Calculated properties

crystal  symmetry  system  functional  calculated E_g [eV]  experiment
BaCu₂Al  -  thin (101̄0)-oriented layer, film thickness ~7 Å, plane indexed on the ordered lattice, Co replacing the outermost Cu atoms  DFT-r2SCAN  0.0  -
(010) orthorhombic NbCo₆Al₅ surface  Cmmm, No. 65  t_film = 6.1 Å  DFT-HSE06  0.0  -
Na4SnSe4  P-421c  (001) surface, 3.6 Å film  DFT-r2SCAN  2.3  bulk Na4SnSe4 (tetragonal): band gap 2.17 eV (single crystal)
(101) delta′-dititanium nitride surface  I4₁/amd, No. 141  t_film = 11.2 Å  DFT-HSE06  0.0  -
Ti4Mo3  -  (10-11) film, about 11 Å thick ({433} on the underlying cubic axes), with Hf for the outermost Ti  DFT-HSE06  0.0  -
orthorhombic La₂Al₄SnSi₃  Amm2, No. 38  -  mBEEF  0.0  -
(100) tetragonal CaHf₂Ir₂ surface  I4/mmm, No. 139  t_film = 4.4 Å  DFT-HSE06  0.0  -
TiMo3  Cmmm  (010) surface, 4.5 Å film  HSEsol  0.0  -
MnRh2Ga  Fm-3m  (110) surface, 8.4 Å film  HISS  0.0  -
(110) tetragonal Hf₂NbAg surface  P4/mmm, No. 123  t_film = 4.8 Å  DFT-HSE06  0.0  -
PtPdAgB  R3m  -  r2SCAN+SOC  0.0  -
tetragonal ordered Hf₀.₂Ti₀.₈N  I4/mmm, No. 139  -  DFT-HSE06  0.0  -
orthorhombic Nb₆Mo₅Ru  Immm, No. 71  -  HISS  0.0  -
Fe5CoNi4  P4/mmm  (110) surface, 7.0 Å film  DFT-r2SCAN  0.0  -
hexagonal Ba₃Sr₂CaO₆  P6̄2m, No. 189  -  LAK  3.2  -
trigonal Nb₆Si₃S₃TeSe₂  P31m, No. 157  -  DFT (LDA)  0.0  -